crystal & space group & case & functional & result \\
\hline
hexagonal ordered Ba₁.₅Ca₁.₅SrTa₂O₉ & No. 174 & - & r2SCAN+D3(BJ) & volume 15.5 Å³ per atom \\
tetragonal CoSc₄ & No. 87 & biaxially strained by +1% in the (100) plane, cell otherwise fixed & HSE06 hybrid DFT & density of states within about 0.2 eV of the Fermi level 0.803 states/eV per atom; energy relative to the unstrained cell 1.980 meV/atom; mean in-plane stress, positive in tension 1.603 GPa \\